formula  space group  case  theory  remark  surface energy [J/m2]
PdNi2Al3  P4/mmm  (110) surface, 8.2 Å film  r2SCAN meta-GGA  -  1.60
potassium chromium disulfide (KCrS2)  P-3m1, #164  (10-10) face, film thickness 9.3 Å  HSE12  doubtful: it includes the strain energy of another functional's geometry  0.49
Ta2Zr3C5(100) surface  C2/m, #12  film thickness 9.3 Å  HSE06 hybrid DFT  doubtful: it includes the strain energy of another functional's geometry  4.47
Li2SrAsH  Cmcm  (100) surface, 8.4 Å film  DFT-LDA  doubtful: it includes the strain energy of another functional's geometry  0.77